Calculated properties

r2SCAN gives a missing Si atom close to the HfO$_2$/Si(001) heterointerface (3.0 Å into the Si from interface 2, the lower (001) face of Si against HfO2, at a site bonded to 4 Si) (remark: one site in one model; one charge is only metastable; a nearby site is lower; a lower state of another sort isn't counted; not converged with the cell's size; the same calculation in HSE06 missed its lab check) a transition level above valence band of Si (+2/+1) of -0.28 eV.

rev-vdW-DF2 gives the band of the antisymmetric Si-H stretch of SiH2 bonded to Cl and Si (one mode per cell) at the reacting site after the step SiH2Cl2(g) → SiH2Cl* + Cl* (at two neighbouring top atoms (bare Si and bare Si)) on otherwise H-covered Si(111) (1.2 nm² cell) (remark: the product may have lower forms) a mean length of the stretching bonds of 1.494 Å.